Computed values

[r2SCAN] GeIrTe (#4): m*h (∥ [10−1]) = 0.34 mₑ, hole mass along the b-axis = 0.49 mₑ, m*h (∥ [101]) = 0.93 mₑ
[r2SCAN+rVV10] K3USb3Se8 (#166): hole eff. mass (ab plane) = 4.8 mₑ
[r2SCAN+rVV10] C10H16Ag2Br4N4 (#14): hole mass parallel to the c-axis = 0.59 mₑ, hole mass along the b-axis = 5.0 mₑ
[r2SCAN] ordered ZrIrSb0.5As0.5 (#6): hole mass along the b-axis = 0.49 mₑ, hole effective mass at 16° from the c* axis = 0.58 mₑ, mh at 16° to [100] = 0.70 mₑ
[r2SCAN] LiCaUN3 (#11): hole eff. mass (11° from bc-plane normal) = 3.0 mₑ, hole mass along the b-axis = 3.3 mₑ, effective hole mass along a direction tilted 11° from the c axis = 16 mₑ
[r2SCAN+rVV10] RbKSe5 (#8): hole mass along the b-axis = 0.29 mₑ, effective hole mass along a direction tilted 12° from the c axis = 0.50 mₑ, hole eff. mass (12° from bc-plane normal) = 1.6 mₑ
[r2SCAN+rVV10] SrMgAsBr (#166): hole eff. mass (ab plane) = 0.95 mₑ
[r2SCAN+rVV10] ordered Cs1.5Na0.5CuCl3 (#164): hole eff. mass (ab plane) = 6.1 mₑ
[r2SCAN] BaB4O6F2 (#9): hole mass along the b-axis = 15 mₑ, hole eff. mass (21° from bc-plane normal) = 21 mₑ
[r2SCAN] Ca3MgPa2N6 (#12): hole eff. mass (3° from bc-plane normal) = 0.66 mₑ, hole mass along the b-axis = 5.3 mₑ, effective hole mass along a direction tilted 3° from the c axis = 5.9 mₑ
[r2SCAN+rVV10] Li3Pm3ZrSe8 (R-3m): hole eff. mass (ab plane) = 2.1 mₑ, hole mass parallel to the c-axis = 0.35 mₑ
[r2SCAN+rVV10] C8H12S2 (#64): hole mass along the b-axis = 1.1 mₑ, hole eff. mass (a direction) = 1.4 mₑ, hole mass parallel to the c-axis = 1.7 mₑ
[r2SCAN] K3In3OsO8 (#166): hole eff. mass (ab plane) = 6.1 mₑ
[r2SCAN+rVV10] KAg2SbS4 (I-42m): hole eff. mass (ab plane) = 0.49 mₑ, hole mass parallel to the c-axis = 0.99 mₑ
[r2SCAN] LaY3S6 (#11): effective hole mass along a direction tilted 31° from the c axis = 0.35 mₑ, hole mass along the b-axis = 1.2 mₑ, hole eff. mass (31° from bc-plane normal) = 1.7 mₑ
[r2SCAN+rVV10] K4SiS4 (#137): hole eff. mass (ab plane) = 5.3 mₑ, hole mass parallel to the c-axis = 15 mₑ
[r2SCAN+rVV10] Ce2OBr3 (#12): hole mass along the b-axis = 2.3 mₑ
[r2SCAN+rVV10] C6H4CdNO5P (P21/c): hole mass parallel to the c-axis = 2.3 mₑ, hole mass along the b-axis = 2.4 mₑ, hole effective mass perpendicular to the bc plane = 26 mₑ
[r2SCAN] KNaPrNbO5 (#129): hole eff. mass (ab plane) = 1.3 mₑ
[r2SCAN+rVV10] Li3AgAt4 (#121): hole eff. mass (ab plane) = 1.2 mₑ, hole mass parallel to the c-axis = 1.3 mₑ
[r2SCAN] LiSiS2 (P2/m): hole mass along the b-axis = 0.32 mₑ, hole mass mh at 3 degrees from [10−1] = 3.6 mₑ, hole mass mh at 3 degrees from [101] = 7.2 mₑ
[r2SCAN+U] SrCoRuO6 (#149): hole eff. mass (ab plane) = 4.7 mₑ, hole mass parallel to the c-axis = 7.3 mₑ
[r2SCAN+rVV10] BaGa2I8 (#12): hole mass along the b-axis = 0.88 mₑ, effective hole mass along a direction tilted 2° from the c axis = 2.2 mₑ, hole eff. mass (2° from bc-plane normal) = 4.8 mₑ
[r2SCAN+rVV10] YbBrCl2 (#12): hole eff. mass (14° from bc-plane normal) = 1.4 mₑ, hole mass along the b-axis = 2.6 mₑ, effective hole mass along a direction tilted 14° from the c axis = 6.2 mₑ
[r2SCAN+rVV10] Cs3AgCd2Br8 (#164): hole eff. mass (ab plane) = 1.9 mₑ, hole mass parallel to the c-axis = 39 mₑ
[r2SCAN+U] Mg2MnHfO6 (#146): hole eff. mass (ab plane) = 4.9 mₑ, hole mass parallel to the c-axis = 3.0 mₑ
[r2SCAN] Ba3Er2O5Cl2 (I4/mmm): hole eff. mass (ab plane) = 1.0 mₑ
[r2SCAN+rVV10] VSe2 (#187): hole eff. mass (ab plane) = 1.9 mₑ, hole mass parallel to the c-axis = 3.4 mₑ
[r2SCAN] K2ThRe2N6 (#12): hole mass along the b-axis = 1.1 mₑ, mh at 3° to [100] = 1.5 mₑ, hole effective mass at 3° from the c* axis = 22 mₑ
[r2SCAN+rVV10] C6H8Br2O2S (#2): mh at 6° to [100] = 0.68 mₑ, hole effective mass mh* at 15° from the b* axis = 14 mₑ
[r2SCAN+rVV10] BaAgScSe3 (#63): hole eff. mass (a direction) = 0.32 mₑ, hole mass parallel to the c-axis = 0.85 mₑ, hole mass along the b-axis = 1.4 mₑ
[r2SCAN+rVV10] AsTe (#5): effective hole mass along a direction tilted 11° from the c axis = 0.28 mₑ, hole mass along the b-axis = 1.3 mₑ, hole eff. mass (11° from bc-plane normal) = 1.4 mₑ